Simulation summary

Compound	Space group	Case	Theory	Remark	Formation energy [eV]
m-HfO2	-	neutral missing O atom (4-fold site), 24-atom simulation cell, Hf-rich chemical potentials	DFT (LDA)	-	1.13
Zn2SiO4 phase II	-	neutral missing Zn atom, pure-element reservoirs, 28-atom supercell	DFT (r2SCAN)	doubtful: it includes the strain energy of another functional's geometry	7.09
Al5Cu	P-3m1	neutral missing Al atom (site 2 of 5), 48-atom simulation cell, Al-rich chemical potentials	PET-OMAD-S (machine-learned potential)	-	0.69
Zn2SrSb2	P-3m1	neutral missing Sr atom, pure-element reservoirs, 30-atom supercell	PET-OMAD-S (machine-learned potential)	-	3.43
GeSi15	Cm	neutral missing Si atom (site 14 of 15), 48-atom simulation cell, Si-rich chemical potentials	MACE-MPA-0 (machine-learned potential)	-	1.80
In5P2As2Sb	Cm	neutral missing In atom (site 5 of 5), pure-element reservoirs, 30-atom supercell	PBE+D3(BJ)	doubtful: it includes the strain energy of another functional's geometry	1.14
Al3Zr4	Cmmm	neutral Al antisite on the Zr site (8-fold site), 28-atom simulation cell, Al-rich chemical potentials	rSCAN	doubtful: it includes the strain energy of another functional's geometry	-0.04
AlInPSb	R3m	neutral Al antisite on the Sb site, pure-element reservoirs, 28-atom supercell	PET-MAD-S 1.6 (machine-learned potential)	-	0.51